Simulation summary

Compound & System & Method & Remark & Result \\
\hline
rearranged form of fluorinated β-Ga2O3(010), with terminal F and bridging F & recoil ejection of F from the surface, kick along the outward normal to the F atom, which has 2 F-Ga bonds to the surface and lies 0.31 Å below the highest atom, 1.37 nm² cell at 0 K & RPBE on r2SCAN geometries & not checked against measurements & frozen-atom removal energy (to take neutral F far away with every atom frozen) 5.69 eV \\
α-quartz SiO2(10-10) with 7.6 vicinal silanols per nm² & recoil ejection of Si(OH) from the surface, kick along the outward normal to the group Si(OH) as a whole, which has 3 Si-O bonds to the surface and whose Si lies 1.35 Å below the highest atom, 1.31 nm² cell at 0 K & r²SCAN & not checked against measurements & frozen-atom removal energy (to take neutral Si(OH) far away with every atom frozen) 16.47 eV \\
chlorinated rutile TiO2(110), with 2.6 terminal Cl and 2.6 bridging Cl per nm² & recoil ejection of O from the surface, kick along the outward normal to the O atom, which has 2 O-Ti bonds to the surface and lies 1.26 Å below the highest atom, 1.15 nm² cell at 0 K & RPBE on r2SCAN geometries & not checked against measurements & frozen-atom removal energy (to take neutral O far away with every atom frozen) 7.29 eV \\
hydroxylated monoclinic HfO2(001), with 7.6 bridging OH per nm², then modified (OH replaced by Cl: 5.7 per nm²) & recoil ejection of HfCl from the surface, kick along the outward normal to the group HfCl as a whole with ligands that it shared with its neighbours, which has 4 Hf-O, 1 Hf-Cl and 1 Cl-Hf bonds to the surface and whose Hf lies 2.52 Å below the highest atom, 1.06 nm² cell at 0 K & PBEsol on r2SCAN geometries & not checked against measurements & frozen-atom removal energy (to take neutral HfCl far away with every atom frozen) 19.11 eV \\
initially bare Cu(111), then modified (added N: 6.1 per nm²) & recoil ejection of CuN from the surface, kick along the outward normal to the group CuN as a whole with ligands that it shared with its neighbours, which has 5 Cu-Cu, 1 Cu-N and 3 N-Cu bonds to the surface and whose Cu is outermost, 0.66 nm² cell at 0 K & PBEsol on r2SCAN geometries & the same calculation in r2SCAN missed its lab check on differences between elements' cohesive energies & frozen-atom removal energy (to take neutral CuN far away with every atom frozen) 7.80 eV \\
bare bixbyite In2O3(111) & recoil ejection of In from the surface, kick along the outward normal to the In atom, which has 5 In-O bonds to the surface and lies 0.87 Å below the highest atom, 1.78 nm² cell at 0 K & PBEsol on r2SCAN geometries & not checked against measurements & frozen-atom removal energy (to take neutral In far away with every atom frozen) 11.97 eV \\
clean amorphous InGaZnO$_{4}$ after addition of HCl at 7.7 nm⁻² & recoil ejection of GaCl from the surface, kick along the outward normal to the group GaCl as a whole with ligands that it shared with its neighbours, which has 3 Ga-O, 1 Ga-Cl and 1 Cl-Zn bonds to the surface and whose Ga lies 4.11 Å below the highest atom, 1.16 nm² cell at 0 K & r²SCAN & not checked against measurements; a learned potential made the glass & frozen-atom removal energy (to take neutral GaCl far away with every atom frozen) 8.74 eV \\
(100)-oriented Si$_{0.5}$Ge$_{0.5}$ (2×1 reconstruction, starting termination of one H per dimer atom, subsequent HCl uptake of 0.8 nm⁻²) & recoil ejection of H from the surface, kick along the outward normal to the H atom, which has 1 H-Ge bond to the surface and lies 0.41 Å below the highest atom, 1.22 nm² cell at 0 K & HSE06 on r2SCAN geometries & not checked against measurements & frozen-atom removal energy (to take neutral H far away with every atom frozen) 3.16 eV \\
H/Si(111) with one H atop every surface Si atom & recoil ejection of H from the surface, kick 50° from the outward normal at a random open azimuth to the H atom, which has 1 H-Si bond to the surface and is outermost, 1.15 nm² cell at 0 K & PBEsol on r2SCAN geometries & the same calculation in r2SCAN missed its lab check on differences between elements' cohesive energies & frozen-atom removal energy (to take neutral H far away with every atom frozen) 3.51 eV \\
clean Al(111) + 4.8 O/nm² & recoil ejection of Al from the surface, kick along the outward normal to the Al atom, which has 8 Al-Al and 2 Al-O bonds to the surface and lies 0.70 Å below the highest atom, 0.83 nm² cell at 0 K & PBEsol on r2SCAN geometries & the same calculation in r2SCAN missed its lab check on differences between elements' cohesive energies & frozen-atom removal energy (to take neutral Al far away with every atom frozen) 6.24 eV \\
initially bare α-Al2O3(0001), then modified (O replaced by 2 Cl: 2.9 per nm²) & recoil ejection of AlCl from the surface, kick along the outward normal to the group fragment of 1 Al and 1 Cl as a whole with ligands that it shared with its neighbours, which has 3 Al-O and 1 Cl-Al bonds to the surface and whose Al lies 2.31 Å below the highest atom, 1.37 nm² cell at 0 K & PBEsol on r2SCAN geometries & not checked against measurements & frozen-atom removal energy (to take neutral fragment of 1 Al and 1 Cl far away with every atom frozen) 11.80 eV \\
clean wurtzite ZnO(10-10) surface & recoil ejection of O from the surface, kick along the outward normal to the O atom, which has 4 O-Zn bonds to the surface and lies 0.99 Å below the highest atom, 1.34 nm² cell at 0 K & r²SCAN & not checked against measurements & frozen-atom removal energy (to take neutral O far away with every atom frozen) 6.89 eV \\